Simulation summary

Within vdW-DF2, a (001) slab of Ni2Co5 (C2/m) (16.2-Å-thick slab) is found to have a density of states within about 0.2 eV of the Fermi level of 1.096 states/eV per atom, a spin polarisation near the Fermi level of -71.08 % and a largest spin moment on one atom of 1.895 μB.
Within r²SCAN+SOC, TaVWSi6 (Fmm2) is found to have a density of states within about 0.2 eV of the Fermi level of 0.282 states/eV per atom.
Within r2SCAN, the (001) surface of NaReF6 (Fm-3m) (12.6 Å film) (remark: doubtful: the run may have ended in a false, metastable or unconverged electronic or spin state) is found to have a density of states within about 0.2 eV of the Fermi level of 0.587 states/eV per atom.
Within r²SCAN+rVV10, a (101) slab of PtFeHf4 (P4/mcc) (6.3-Å-thick slab) is found to have a density of states within about 0.2 eV of the Fermi level of 0.967 states/eV per atom.
The (10-10) surface of Y3AgAl3Ge2 (P-62m) (18.1 Å film) was studied in BEEF-vdW, where its density of states within about 0.2 eV of the Fermi level equals 0.454 states/eV per atom.
Within r2SCAN, AuFe2Zr3 (P4/mmm) is found to have a density of states within about 0.2 eV of the Fermi level of 0.623 states/eV per atom.
Within r²SCAN+D3(BJ)-ATM, the (010) surface of Sr2Cu (C2/m) (6.4 Å film) (remark: doubtful) is found to have a density of states within about 0.2 eV of the Fermi level of 0.735 states/eV per atom.
A (110) slab of Co3MoTi4 (P4/mmm) (4.3-Å-thick slab) was studied in vdW-DF-C09 (remark: doubtful), where its density of states within about 0.2 eV of the Fermi level equals 1.041 states/eV per atom.
Within r²SCAN+rVV10, Ca2Ni2Ge (C2/c) is found to have a density of states within about 0.2 eV of the Fermi level of 0.525 states/eV per atom.
A (110) slab of Mo5V4 (C2/m) (14.9-Å-thick slab) was studied in vdW-DF2, where its density of states within about 0.2 eV of the Fermi level equals 0.855 states/eV per atom.
The (010) surface of AuAg4Al (Cmmm) (6.3 Å film) was studied in MS0 (remark: doubtful: the k-mesh, or the interpolation on it, may be too coarse), where its density of states within about 0.2 eV of the Fermi level equals 0.395 states/eV per atom.
Within HSE06, Cu2Pd5Sb (I4/mmm) is found to have a density of states within about 0.2 eV of the Fermi level of 0.317 states/eV per atom.
A (100) slab of CuLuAs2 (P4/nmm) (3.8-Å-thick slab) was studied in r2SCAN (remark: doubtful), where its density of states within about 0.2 eV of the Fermi level equals 0.141 states/eV per atom.
A (110) slab of Cu2Sr3Ge3 (Cmcm) (7.9-Å-thick slab) was studied in r²SCAN+rVV10, where its density of states within about 0.2 eV of the Fermi level equals 0.734 states/eV per atom.
Within r2SCAN, a (101) slab of C16 CuAl2 (7.5-Å-thick slab) is found to have a density of states within about 0.2 eV of the Fermi level of 0.309 states/eV per atom.
A (110) slab of AlNi2Ta (Fm-3m) (12.6-Å-thick slab) was studied in HSEsol+SOC, where its density of states within about 0.2 eV of the Fermi level equals 0.392 states/eV per atom.